Calculated properties

At the LAK on r2SCAN geometries level, an In atom (bonded to 5 O and 1 H; to 5 O without the defect; 1.97 Å from the defect) at interstitial H (charge -1; as H on metal; nearest metals In at 1.9 Å, In at 2.0 Å, Zn at 3.3 Å, Zn at 3.3 Å and Ga at 3.3 Å) in amorphous InGaZnO4 (remark: such values missed their lab check, which had only other elements; a learned potential made the glass; usually not the lowest form at this charge) shows a ¹¹⁵In C_Q of 192 MHz. According to rev-vdW-DF2, EtSH adsorbed on bare Ta(110) (coverage 0.81 per nm², intact) (remark: the same calculation in r2SCAN+rVV10 missed its lab check; at best metastable, as a reacted form is lower in r2SCAN+rVV10) has an E_slab+ads − E_slab − E_ads,free of -1.67 eV. At the r2SCAN+rVV10 level, the reaction C2H3O2* → C2H3O* + O* at a full inhibitor layer of acetic acid (bound by AcOH → C2H3O2* + ½ H2; 6.8 per nm²) on clean Co(0001) surface (1.47 nm² cell) (remark: this method missed its lab check on layers' densities and losses; other bonds change too; the products may lie far above their lowest places) shows an E_rxn, adsorbed final state of 1.10 eV. According to DFT (PBEsol), the step along [011] on the (100) surface of Cu in Fm-3m (unreconstructed, one layer high, from the vicinal (3 -1 1) surface with terraces 3.8 Å wide) has a reduction in step energy per period due to relaxation of 28 meV, a number of missing neighbors within 3.03 Å per step period, in excess of those of the terraces of 1, a step-edge repeat length of 2.52 Å and a step height h of 1.78 Å. At the rev-vdW-DF2 level, an adsorbate layer of OH on Al3Ta(110) with Al termination (1.4 nm² cell) shows a work function Φ at 0.7 nm⁻² of 3.94 eV, a mean Bader partial charge summed over each adsorbate, at 0.7 adsorbates per square nanometer of -0.95 e, a work function Φ at 2.2 nm⁻² of 3.81 eV, a mean Bader partial charge summed over each adsorbate, at 2.2 adsorbates per square nanometer of -0.95 e, a work function Φ at 4.3 nm⁻² of 3.67 eV and a mean Bader partial charge summed over each adsorbate, at 4.3 adsorbates per square nanometer of -0.95 e. According to r2SCAN+rVV10, rock salt Al0.75Sc0.25N with Mg on 12.5% of the cation sites and compensating vacancies on 4.17% of the N sites (stress-free, one quasi-random Al30Sc12Mg6N46 cell) (remark: this method missed its lab check) has an energy referenced to the wurtzite polymorph of 47.2 meV per formula unit. At the scalar-relativistic r2SCAN level, an isolated pair of neutral Be and Os atoms (lowest electronic state found, spin-unrestricted) shows a ⟨S²⟩ at 1.6 Å of 2.44 and a ⟨S²⟩ at 1.8 Å of 2.72. At the rev-vdW-DF2 level, solid Cu2(iPr-amd)2 (molecular crystal, space group C2/c, 4 formula units per primitive cell) (remark: this method missed its lab check on differences between like compounds; melting and decomposition are ignored; this method overstates metal-organics' vapor pressures, on average over tenfold; a very soft mode may overstate the entropy and pressure; this functional's sublimation energies depend on the pseudopotentials) shows a base-10 logarithm of the vapor pressure in Pa at 25 °C of -6.6, a base-10 logarithm of the vapor pressure in Pa at 150 °C of 0.6, a base-10 logarithm of the vapor pressure in Pa at 200 °C of 2.4, a base-10 logarithm of the vapor pressure in Pa at 250 °C of 3.8 and a T_subl at p_sat = 1 Torr of 465 K.